Computed values

When PuCs2Br2Cl4 (#139) is calculated with r²SCAN+U, the mean Bader basin volume (Cs) is 39.8 Å³, the mean Bader basin volume (Pu) is 18.1 Å³, the mean Bader basin volume (Br) is 40.4 Å³ and the mean Bader basin volume (Cl) is 35.1 Å³.
We ran r2SCAN on BaTlKF6 (#163) and found that its distance to the next valence band is 0.00 eV.
We ran r2SCAN on Pd2PtAu8 (C2/m) (remark: metallic, and in good metals electrons carry most of the heat) and found that its bulk over shear modulus is 4.98, its longitudinal sound speed is 3.47 km/s, its transverse sound speed is 1.38 km/s, its mean sound speed is 1.56 km/s, its Debye temperature is 182 K and its minimum lattice thermal conductivity is 0.53 W/(m K).
When InLaCa2O (#123) is calculated with r2SCAN, the electrons per atom (filled shells, La 5d) is 2.1, the band centre from the Fermi level (filled shells, La 5d) is -2.28 eV, the electrons per atom (filled shells, La 4f) is 0.1, the band centre from the Fermi level (filled shells, La 4f) is -2.78 eV, the electrons per atom (filled shells, In 5s) is 1.4 and the band centre from the Fermi level (filled shells, In 5s) is -5.41 eV.
We ran r²SCAN+rVV10 on LaSnBi3 (Pbcm) and found that its states at the Fermi level per eV per atom of its element (La 5d) is 0.29, its states at the Fermi level per eV per atom of its element (La 4f) is 0.086, its states at the Fermi level per eV per atom of its element (Sn 5s) is 0.046, its states at the Fermi level per eV per atom of its element (Sn 5p) is 0.24, its states at the Fermi level per eV per atom of its element (Bi 6s) is 0.024 and its states at the Fermi level per eV per atom of its element (Bi 6p) is 0.36.
We ran r2SCAN on KZnBH4Cl2 (#11) and found that its density is 2.03 g/cm³.
When PtSrAsO6 (#149) is calculated with r2SCAN, the quadrupole coupling size (As) is 21.2 MHz, the highest NQR line (As) is 10.6 MHz, the field gradient Vzz (O) is -10.4 ×10²¹ V/m², the field gradient's asymmetry (O) is 0.89, the quadrupole coupling size (O) is 6.46 MHz and the highest NQR line (O) is 1.74 MHz.
We ran r2SCAN on Hf2GeSb (#194) and found that its reflectance (450 nm) is 43 %, its reflectance (550 nm) is 48 %, its reflectance (633 nm) is 44 % and its reflectance (650 nm) is 43 %.
We ran r2SCAN on K3Bi2(AsO4)3 (C2/c) and found that its electrons per atom (filled shells, As 4s) is 0.5, its band centre from the valence band top (filled shells, As 4s) is -8.17 eV, its electrons per atom (filled shells, As 4p) is 1.2, its band centre from the valence band top (filled shells, As 4p) is -4.57 eV, its electrons per atom (filled shells, O 2p) is 5.0 and its band centre from the valence band top (filled shells, O 2p) is -2.35 eV.
When Zn4AgPt (#12) is calculated with r2SCAN, the mean Bader charge (Pt) is -0.93 e, the mean Bader charge (Ag) is -0.34 e and the mean Bader charge (Zn) is 0.32 e.
When TiMgTlCl6 (#9) is calculated with r²SCAN+U+rVV10, the energy above hull is 22 meV/atom, the density is 3.30 g/cm³ and the formation energy with spin-orbit coupling is -1.794 eV/atom.
We ran r²SCAN+rVV10 on CeRbS2 (#166) and found that its effective density of valence states at 300 K is 2.4e+21 per cm³, its distance to the next valence band of its spin is 2.10 eV and its distance to the valence top of the other spin is 2.07 eV.
We ran r2SCAN on GaPd6Ba2As (#166) and found that its reflectance (450 nm) is 51 %, its reflectance (550 nm) is 49 %, its reflectance (633 nm) is 47 % and its reflectance (650 nm) is 48 %.
When double perovskite MnNiTb2O6 is calculated with HSE06 (remark: 4f levels left out), the calculated least direct gap is 3.35 eV.
When TlPtLa (#189) is calculated with r2SCAN, the mean Bader charge (La) is 1.54 e, the mean Bader charge (Pt) is -1.35 e and the mean Bader charge (Tl) is -0.19 e.
We ran r2SCAN on PtLi2PoO6 (#34) and found that its hole mass (along b) is 1.1 m_e, its hole mass (along a) is 3.6 m_e and its hole mass (along c) is 9.7 m_e.